DFT results

Q: What does LDA give for In2GaAlP4 [P-4m2, tetragonal] (+0.5% isotropic strain within the (001) plane)?
A: The me* is 0.11 m₀.

Q: What does optB88-vdW give for a sheet of InAl2GaSe6 (+3.6% biaxial strain in its plane)?
A: The me* is 0.21 m₀.

Task: estimate the PBE result for α-AlF3 [R-3c].
Answer: me* 0.54 m₀

Task: estimate the PBEsol result for Li16TaNbP8O [R3].
Answer: me* 0.62 m₀

Task: estimate the PBEsol result for a free-standing 2D crystal of ordered In0.5Ga0.5Te (remark: doubtful).
Answer: me* 0.12 m₀

Task: estimate the r2SCAN result for SnGe2SiO8 [C2/m, monoclinic].
Answer: me* 0.29 m₀

Task: estimate the mBJ result for ScGa2In3N6 [C2/m, monoclinic] (uniaxial strain ∥ [001]: +3%, transverse dimensions constant).
Answer: me* 0.18 m₀

Task: estimate the LDA result for hexagonal InGaO3 [P6_3/mmc, hexagonal] (uniaxial strain ∥ [0001]: +3%, transverse dimensions constant).
Answer: me* 0.18 m₀

Q: What does LDA+U give for SrTaSbO6 [F-43m, cubic] (at the lattice parameters of CaTaSbO6)?
A: The me* is 0.38 m₀.

Q: What does PBE give for a free-standing 2D crystal of ScBiSb2Se2Te4 (uniaxial strain εxx = +1.5%, x ∥ shortest lattice vector)?
A: The me* is 0.17 m₀.

Task: estimate the LAK result for AlB3N2P2 [R3m, rhombohedral] (P = 9 GPa).
Answer: me* 0.42 m₀

Q: What does LDA give for GaAl2N3 [Pm, monoclinic] ([010] axis strained uniaxially by +1%)?
A: The me* is 0.28 m₀.